Calculated properties

| Crystal | Space group | Method | Result | measured |
|---|---|---|---|---|
| Sc3InS6 | R3 | HSE06 | theoretical smallest direct gap 2.83 eV; theoretical E$_{g}$ (with SOC) 2.38 eV | - |
| MgSeO4 | Cmcm | HSE06 | theoretical smallest direct gap 5.04 eV | - |
| bismuth magnesium oxide (BiMg$_{2}$O$_{4}$) | P222$_{1}$ | HSE06 | theoretical smallest direct gap 2.02 eV | - |
| potassium aluminum telluride (KAlTe$_{2}$) | I4/mcm | HSE06+D3 | theoretical smallest direct gap 2.58 eV; theoretical E$_{g}$ (with SOC) 2.26 eV; density 4.50 g/cm^3; energy above the convex hull of competing phases -108 meV atom⁻¹ | - |
| ordered MgTe$_{0.5}$Se$_{0.5}$ | R3m | HSE06 | theoretical smallest direct gap 2.63 eV | - |
| olivine-type sodium lutetium germanate | - | HSE06 | theoretical smallest direct gap 5.53 eV; theoretical E$_{g}$ (with SOC) 5.49 eV; density 5.90 g/cm^3; energy above the convex hull of competing phases -38 meV atom⁻¹ | - |
| epsilon-Bi2O3 | Pccn | r2SCANh | theoretical smallest direct gap 3.29 eV; theoretical E$_{g}$ (with SOC) 3.20 eV; density 8.52 g/cm^3; energy above the convex hull of competing phases -46 meV atom⁻¹ | Bi2O3 (phase not stated): band gap 2.8 eV (n-type); Bi2O3 (α (bismite), P21/c): density 9.371 g/cm³ (298 K, X-ray density); Bi2O3 (β, tetragonal, P-421c): band gap 2.58 eV |
| LiAcS2 | P21/c | HSE06 | theoretical smallest direct gap 3.51 eV; theoretical E$_{g}$ (with SOC) 3.06 eV | - |
| gadolinium yttrium oxide (Gd$_{3}$Y$_{5}$O$_{12}$) | R$\bar{3}$ | HSE06 | theoretical smallest direct gap 5.49 eV | - |
| ordered Mg$_{0.2}$Zn$_{0.8}$Se | I$\bar{4}$ | HSE06 | theoretical smallest direct gap 2.65 eV | - |
| CdAg$_{2}$GeTe$_{2}$Se$_{2}$ | C2 | HSE06+D3 | theoretical smallest direct gap 0.87 eV; theoretical E$_{g}$ (with SOC) 0.71 eV; density 6.08 g/cm^3; energy above the convex hull of competing phases 51 meV atom⁻¹ | - |
| lithium strontium rhenium nitride (LiSr$_{2}$ReN$_{4}$) | P2$_{1}$/m | r2SCAN | theoretical smallest direct gap 2.22 eV | - |